Crystal; System; Theory; Result
gaseous SeCl(OiPr)⁻; doublet, anion of: chloro(isopropoxo)selenium; ωB97X-D3(BJ); "Se Hirshfeld charge -0.07 e; Cl Hirshfeld charge -0.62 e; Hirshfeld charge on the isopropoxide ligand -0.32 e; Hirshfeld spin population ρ_spin(Se) 0.75; Hirshfeld spin population ρ_spin(Cl) 0.10; integrated Hirshfeld spin density on the isopropoxy group 0.16"
gaseous SeCl3⁻; singlet, anion of: selenium trichloride; ωB97X-D3(BJ); "Se Hirshfeld charge 0.08 e; minimum Hirshfeld charge on a single Cl atom -0.45 e; highest Hirshfeld charge on any Cl atom -0.18 e"
gaseous SeH(NHMe)⁻; doublet, in loosely held pieces, anion of: hydrido(methylamido)selenium; ωB97X-D3(BJ); "Se Hirshfeld charge -0.77 e; Hirshfeld spin population ρ_spin(Se) 0.00"
gaseous Se(NMe2)(OH)⁺; doublet, cation of: (dimethylamido)(hydroxo)selenium; ωB97X-D3(BJ); "Se Hirshfeld charge 0.54 e; Hirshfeld charge on the NMe2 ligand 0.42 e; Hirshfeld charge on the OH ligand 0.04 e; Hirshfeld spin population ρ_spin(Se) 0.41; Hirshfeld spin population of the NMe2 group 0.56; Hirshfeld spin on the coordinated OH group 0.04"
gaseous SeOCl; name: chlorooxoselenium; ωB97X-D3(BJ); "Se Hirshfeld charge 0.39 e; O Hirshfeld charge -0.28 e; Cl Hirshfeld charge -0.11 e; Hirshfeld spin population ρ_spin(Se) 0.54; Hirshfeld spin population ρ_spin(O) 0.41; Hirshfeld spin population ρ_spin(Cl) 0.06"
gaseous SeH(SH)⁺; doublet, cation of: hydrido(sulfanyl)selenium; ωB97X-D3(BJ); "Se Hirshfeld charge 0.46 e; Hirshfeld charge of the monatomic H ligand on the Se center 0.13 e; Hirshfeld (stockholder) charge of the sulphanyl (SH) ligand 0.42 e; Hirshfeld spin population ρ_spin(Se) 0.56; Hirshfeld spin population on the terminal H atom bonded to the central Se 0.01; Hirshfeld spin population on the sulfanyl ligand 0.43"
gaseous SeH(CF3)⁺; doublet, cation of: hydrido(trifluoromethyl)selenium; ωB97X-D3(BJ); "Se Hirshfeld charge 0.62 e; H Hirshfeld charge 0.14 e; trifluoromethyl group charge (Hirshfeld) 0.24 e; Hirshfeld spin population ρ_spin(Se) 0.95; Hirshfeld spin population ρ_spin(H) 0.02; Hirshfeld α − β electron population of the CF₃ ligand 0.03"
gaseous Se(NMe2); name: (dimethylamido)selenium; ωB97X-D3(BJ); "Se Hirshfeld charge -0.07 e; Hirshfeld charge on the NMe2 ligand 0.07 e; Hirshfeld spin population ρ_spin(Se) 0.64; Hirshfeld spin population of the NMe2 group 0.36"